Calculated properties

LaK2RbCl6 [R3, no. 146] by r2SCAN+rVV10 shifted to the HSE06 gap -> n_∞ 1.56, high-frequency dielectric constant 2.43, index of refraction at 589 nm 1.57, zero-frequency electronic birefringence Δn(0) 0.005, birefringence Δn at 589 nm 0.006, ν_d 49
VPbNa2Br6 [R3, no. 146] by r2SCAN+U+rVV10 shifted to the HSE06 gap -> n_∞ 1.94, high-frequency dielectric constant 3.75, index of refraction at 589 nm 2.00, zero-frequency electronic birefringence Δn(0) 0.001, birefringence Δn at 589 nm 0.001, ν_d 20
MoLiS2 [P-1, no. 2] by r2SCAN shifted to the HSE06 gap -> n_∞ 3.44, high-frequency dielectric constant 11.8, index of refraction at 589 nm 4.48, zero-frequency electronic birefringence Δn(0) 0.930, birefringence Δn at 589 nm 2.459, direct absorption onset at α = 1 μm⁻¹ 1.68 eV
Tl2Bi2SnO6 [P-3] by r2SCAN+rVV10 shifted to the HSE06 gap -> n_∞ 2.27, high-frequency dielectric constant 5.17, index of refraction at 589 nm 2.39, zero-frequency electronic birefringence Δn(0) 0.005, birefringence Δn at 589 nm 0.001, direct absorption onset at α = 1 μm⁻¹ 3.16 eV
AcBa2KF8 [I-4m2, no. 119] by r2SCAN shifted to the HSE06 gap -> n_∞ 1.49, high-frequency dielectric constant 2.22, index of refraction at 589 nm 1.50, zero-frequency electronic birefringence Δn(0) 0.001, birefringence Δn at 589 nm 0.001, ν_d 96
TiCaTlBr6 [C2/c, no. 15] by r2SCAN+U+rVV10 shifted to the HSE06 gap -> n_∞ 1.93, high-frequency dielectric constant 3.71, index of refraction at 589 nm 2.00, zero-frequency electronic birefringence Δn(0) 0.023, birefringence Δn at 589 nm 0.030, direct absorption onset at α = 1 μm⁻¹ 2.61 eV
AgCaPO4 [Cmcm, no. 63] by r2SCAN shifted to the HSE06 gap -> n_∞ 1.76, high-frequency dielectric constant 3.08, index of refraction at 589 nm 1.78, zero-frequency electronic birefringence Δn(0) 0.037, birefringence Δn at 589 nm 0.039, ν_d 53
PtBaLi2Cl8 [P-1, no. 2] by r2SCAN+rVV10 shifted to the HSE06 gap -> n_∞ 1.96, high-frequency dielectric constant 3.85, index of refraction at 589 nm 2.06, zero-frequency electronic birefringence Δn(0) 0.072, birefringence Δn at 589 nm 0.090, direct absorption onset at α = 1 μm⁻¹ 2.89 eV
SbAsSe3 [P21/m, no. 11] by r2SCAN+rVV10 shifted to the HSE06 gap -> n_∞ 4.26, high-frequency dielectric constant 18.1, index of refraction at 589 nm 4.42, zero-frequency electronic birefringence Δn(0) 0.866, birefringence Δn at 589 nm 1.273, direct absorption onset at α = 1 μm⁻¹ 0.79 eV
Ag3As2O8 [P1, no. 1] by r2SCAN shifted to the HSE06 gap -> n_∞ 2.45, high-frequency dielectric constant 6.02, index of refraction at 589 nm 2.91, zero-frequency electronic birefringence Δn(0) 0.645, birefringence Δn at 589 nm 0.431, direct absorption onset at α = 1 μm⁻¹ 1.83 eV
Bi2O3 [P-3m1] by r2SCAN shifted to the HSE06 gap -> n_∞ 2.69, high-frequency dielectric constant 7.23, index of refraction at 589 nm 2.92, zero-frequency electronic birefringence Δn(0) 0.038, birefringence Δn at 589 nm 0.035, direct absorption onset at α = 1 μm⁻¹ 2.44 eV; vs experiment: Bi2O3 (monoclinic, P21/c): refractive index = 2.45 (at 589 nm, only one index listed)
RbGaAs [C2/m] by r2SCAN+rVV10 shifted to the HSE06 gap -> n_∞ 3.00, high-frequency dielectric constant 8.98, index of refraction at 589 nm 3.49, zero-frequency electronic birefringence Δn(0) 0.484, birefringence Δn at 589 nm 0.746, direct absorption onset at α = 1 μm⁻¹ 1.22 eV